First-principles data

* amorphous Co60Ta17Fe15B8: DFT-r2SCAN (remark: a learned potential made the glass) density 10.61 g/cm3, average coordination number 12.4, average nearest-neighbor bond length 2.553 angstrom, formation energy 0.0419 eV atom⁻¹
* amorphous Si34Te53Se13: r²SCAN+rVV10 (remark: a learned potential made the glass) density 4.125 g/cm3, Young's modulus E 14.9 GPa, average coordination number 2.70, average nearest-neighbor bond length 2.492 angstrom, formation energy -0.0546 eV atom⁻¹
* amorphous Fe78B16P6: DFT-r2SCAN (remark: a learned potential made the glass) density 7.241 g/cm3, average coordination number 12.2, average nearest-neighbor bond length 2.490 angstrom, formation energy -0.0203 eV atom⁻¹
* amorphous Fe65Zr12Co5P18: DFT-r2SCAN (remark: a learned potential made the glass) density 7.077 g/cm3, average coordination number 12.1, average nearest-neighbor bond length 2.638 angstrom, formation energy -0.237 eV atom⁻¹
* amorphous Si0.5Y0.26Ba0.24O1.31N0.213: r²SCAN+rVV10 (remark: a learned potential made the glass) density 4.138 g/cm3, Young's modulus E 74.9 GPa, ⟨CN_cation⟩ 5.39, average nearest-neighbor bond length 2.230 angstrom, formation energy -3.05 eV atom⁻¹
* a-Hf$_{0.38}$La$_{0.33}$Si$_{0.29}$O$_{1.84}$: r²SCAN+rVV10 (remark: a learned potential made the glass) density 6.291 g/cm3, Young's modulus E 89.8 GPa, ⟨CN_cation⟩ 5.82, average nearest-neighbor bond length 2.170 angstrom, formation energy -3.54 eV atom⁻¹
* amorphous (SiO2)0.876(P2O5)0.09(Al2O3)0.034: r²SCAN+rVV10 (remark: a learned potential made the glass) density 2.230 g/cm3, Young's modulus E 65.6 GPa, ⟨CN_cation⟩ 4.04, average nearest-neighbor bond length 1.619 angstrom, formation energy -2.86 eV atom⁻¹
* amorphous Ni82Ta10P8: DFT-r2SCAN (remark: a learned potential made the glass) density 10.06 g/cm3, average coordination number 12.1, average nearest-neighbor bond length 2.508 angstrom, formation energy -0.143 eV atom⁻¹